orthorhombic PtRuO$_4$ in #65, biaxially strained by -2.4% in the (001) plane / HSE06 (remark: doubtful: the run may have ended in a false, metastable or unconverged electronic or spin state) / density of states N(E) averaged over approximately E$_F$ ± 0.2 eV 0.202 states/eV per atom
orthorhombic Au$_2$BaP$_4$ in #71, using the BaNi$_2$P$_4$ cell parameters / rMS-RPBEl / density of states N(E) averaged over approximately E$_F$ ± 0.2 eV 0.291 states/eV per atom
YScAlN3 in P3m1, -1.6% uniaxial strain along [1-100] / SCAN0 / calculated minimum vertical band gap 3.620 eV
tetragonal Ni$_2$AgMo in #119 / BEEF-vdW / density of states N(E) averaged over approximately E$_F$ ± 0.2 eV 1.210 states/eV per atom / average Fermi velocity 2.076 10⁵ m/s
hexagonal SnCuLu in #194 / BEEF-vdW / ΔE$_f$ -0.44 eV per atom
Pb3GeSn2 in P3m1 / PET-OMat-S (machine-learned potential) / bulk modulus B$_0$ 31 GPa
Ba2SbBr in R-3m / r²SCAN / ΔE$_f$ -1.85 eV per atom
trigonal AlMo$_3$CN in #164 / HSE06 / density of states N(E) averaged over approximately E$_F$ ± 0.4 eV 0.582 states/eV per atom